| Formula | Case | Functional | Remark | Shortest bond from adsorbate Mo to surface Mo [angstrom] | Shortest C-Mo distance (adsorbate C, surface Mo) [angstrom] | Shortest N-Mo distance (adsorbate N, surface Mo) [angstrom] | r<sub>max</sub>(Mo–N), adsorbate-internal bonds [angstrom] | r<sub>max</sub>(C–N), adsorbate-internal bonds [angstrom] |
|---|---|---|---|---|---|---|---|---|
| Mo(CH3NCH2)(N(CH3)2)3 adsorbed on Mo(110) precovered with 9.1 C per nm² | surface cell area 1.75 nm² | rev-vdW-DF2 | the surface itself rearranges; the layer has a lower arrangement that the search missed; may include a further rebuilding of the surface | 2.92 | 2.22 | 2.19 | 2.29 | 1.48 |